DFT results

A Zn atom (bonded to 4 O; 2.81 Å from the defect) at an O vacancy (charge +2; the missing O was bonded to 2 In and 1 Ga; nearest metals In at 2.6 Å, In at 2.6 Å, Zn at 2.8 Å, In at 2.9 Å and Ga at 3.1 Å) in InGaZnO₄ quenched into the amorphous state at 270 K ps⁻¹ was studied in HSE06 on r2SCAN geometries (remark: such values missed their lab check; a learned potential made the glass), where its C_Q(⁶⁷Zn) equals 23.4 MHz.